Computed values

Within DFT (PBE), VO2 (I41/amd) (at 3 GPa) is found to have a calculated bandgap of 0.00 eV. When VO2 (P21/c) at ambient pressure is measured, the band gap is 0.6 eV (298 K).
ordered AlP0.75As0.25 (R3m, No. 160) (+1.5% shear strain between [0001] and [11-20]) was studied in DFT (PBE) (remark: without LO-TO splitting), where its highest-frequency Γ mode without LO–TO splitting equals 447 cm-1.